FeBa$_3$Sb$_2$O$_9$ (space group No. 12)
functional: DFT-HSE06
theoretical band gap E$_g$: 0.00 eV

CuRh$_5$Sc$_4$ (space group No. 123)
functional: DFT-r2SCAN
G-modulus: 66.7 GPa
Young's modulus (Y): 175 GPa
Poisson coefficient: 0.31
crystallographic density D$_x$: 8.01 g cm⁻³
bulk modulus −V(∂P/∂V): 157 GPa
elastic anisotropy index Aᵁ: 0.04

NiTaTe$_2$ (space group No. 14)
functional: r²SCAN+rVV10
atomic volume: 22.7 A^3/atom

Ni$_2$Zr$_3$Hf$_2$ (space group No. 12)
functional: DFT-r2SCAN
Zr–Ni nearest-neighbor distance: 2.57 Å
Hf–Ni nearest-neighbor distance: 2.64 Å